First-principles data

| crystal | symmetry | method | E_form [eV atom⁻¹] |
|---|---|---|---|
| PtGe2 | Pnnm | PBEsol | -0.38 |
| Li3GaSiO5 | Pna21 | HSE06 | -2.44 |
| orthorhombic La₅Ni₂Al₃ | Cmcm, No. 63 | r2SCAN | -0.42 |
| rhombohedral ordered Mg₀.₈Cd₀.₂Se | R3m, No. 160 | r²SCAN+rVV10 | -1.30 |
| rhombohedral HoTi₆Sn₄ | R-3m, No. 166 | r²SCAN+rVV10 | -0.53 |
| tetragonal NiZnAl₄ | I4/mcm, No. 140 | r2SCAN | -0.24 |
| monoclinic TiSi₂O₆ | C2/c, No. 15 | r2SCAN | -3.10 |
| tetragonal CdBe₄Te₅ | I-4m2, No. 119 | HSEsol | -0.47 |